Computed values

rock-salt ZrC in Fm-3m, +3.38% shear strain between [110] and [001]
functional: DFT (r2SCAN)
density of electronic states g(E) within roughly 0.2 eV on either side of the Fermi level: 0.134 states/eV per atom
direction-averaged ωp: 3.310 eV
product of resistivity and electron mean free path, averaged over directions: 31.11 10⁻¹⁶ Ω m²
elastic strain energy: 7.828 meV/atom
shearing stress (τ): 5.645 GPa

AuAgIn in F-43m
functional: DFT-PBEsol
a-axis lattice constant: 6.370 Å
crystallographic density Dx: 10.79 g cm⁻³
average nearest-neighbor distance: 2.758 Å

tetragonal Ge2MoSi2W in #99
functional: DFT-PBEsol
elastic constant C33: 445.0 GPa
elastic constant C44: 182.0 GPa
direction-averaged ωp: 2.512 eV
ωp (basal plane): 2.314 eV
intraband plasma frequency ωp (E ∥ c): 2.868 eV
product of resistivity and electron mean free path, averaged over directions: 47.97 10⁻¹⁶ Ω m²

trigonal strontium magnesium silicide (SrMg2Si2) in #164
functional: DFT (r2SCAN)
formation enthalpy: -0.1 eV per atom

NaCl-type scandium monophosphide
functional: DFT-PBEsol
shear modulus (VRH average): 68.18 GPa
E_Hill: 167.9 GPa
elastic constant C11: 241.8 GPa
elastic constant C12: 35.28 GPa
elastic constant C44: 51.34 GPa
frequency of the highest optical mode at Γ in the computed cell: 331.3 cm-1

B3 beryllium selenide, at a pressure of 5 GPa
functional: DFT-PBEsol
volume per atom: 16 Å^3/atom

rock salt barium monoselenide in #225, -1% [110] uniaxial strain
functional: DFT-PBEsol
reciprocal of the direction-averaged inverse hole effective mass: 0.448 mₑ
elastic strain energy: 0.576 meV/atom
uniaxial stress σ (positive in tension): -0.475 GPa

cubic cesium potassium hydride (CsK3H4) in #221
functional: DFT-PBEsol
polycrystalline longitudinal sound velocity: 3.484 km/s
shear sound speed (polycrystalline): 2.111 km/s
Debye temperature from elastic wave velocities: 238.0 K